Computed values

Calculations on a stack of monoclinic ZrO2(010) between TiN(001) electrodes with 5.5 more O per nm² (interface 1) with r2SCAN (remark: one small model of the interface) yield an areal density of Ti-O bonds from electrode to oxide of 15.7 per nm² and a mean length of Ti-O bonds from electrode to oxide of 1.95 Å.